Computed values

| compound | space group | case | theory | remark | result |
|---|---|---|---|---|---|
| VWSb2 | P-3m1 | - | PBE | - | average Fermi velocity 2.776 10⁵ m/s; spin polarization near EF -36.51 %; highest spin magnetic moment among all atomic sites 1.622 μB |
| Ba2NbTiO6 | P4/mmm | - | MACE-MPA-0 (machine-learned potential) | - | bulk modulus 158 GPa |
| Li2ZrF6 | P-31m | - | PBE0@PBE | - | calculated Eg 10.34 eV |
| Sc3Al2N5 | Immm | +0.5% biaxial strain in the (001) plane | PBEsol | - | longest N–X distance (X = first-shell neighbor) 2.246 Å; out-of-plane strain ε⊥ for the (001) orientation -0.211 % |
| L12 FeCu3 | - | - | MACE-MPA-0 (machine-learned potential) | not the ground state; without LO-TO splitting | maximum zone-center phonon frequency (no LO-TO splitting) 226 cm⁻¹ |
| NaBa3N | P63/mmc | +3% shear strain between [0001] and [1-100] | r2SCAN | - | electronic density of states near the Fermi level (within about 0.2 eV) 0.676 states/eV per atom; strain energy 0.087 meV atom⁻¹; shear stress component 0.033 GPa |
| NbSi | Cmmm | - | WC | - | electronic density of states near the Fermi level (within about 0.2 eV) 0.524 states/eV per atom; average Fermi velocity 7.044 10⁵ m/s |
| YLaTa2O8 | C2 | - | HSE06@PBE | - | calculated Eg 5.90 eV |
| InTe | - | isolated sheet, +1% biaxial strain in its plane | LDA | - | CBM depth below vacuum 4.11 eV |
| monoclinic InGaO3 | C2/m | -1.5% uniaxial strain along [010] | PET-OMAD-S (machine-learned potential) | - | strain energy 1.900 meV atom⁻¹; applied uniaxial stress (σ > 0 for tension) -3.304 GPa |
| Y2TiAlO6 | P4/mmm | - | PBE | - | formation energy per atom -3.03 eV atom⁻¹ |
| Sr2Hg4TlIn | R-3m | -3.6% uniaxial strain along [0001] | r2SCAN | - | electronic density of states near the Fermi level (within about 0.2 eV) 0.429 states/eV per atom |
| Tl2NiPbTe4 | I-42m | - | revPBE | doubtful: it includes the strain energy of another functional's geometry | formation energy per atom -0.06 eV atom⁻¹ |
| MnFeCoNi | Cmmm | at 1.5 GPa | MACE-MPA-0 (machine-learned potential) | doubtful: it relaxed to a cell whose proportions differ from the given one's by over 8% | atomic volume 11.4 A^3/atom |
| CaPbC2O6 | R-3 | - | GW (G0W0 from PBE) | - | calculated lowest direct band-gap energy E_dir 6.210 eV |
| HfSSe | C2/m | +3.6% shear strain between [010] and [100] | rev-vdW-DF2 | without LO-TO splitting | maximum zone-center phonon frequency (no LO-TO splitting) 306 cm⁻¹ |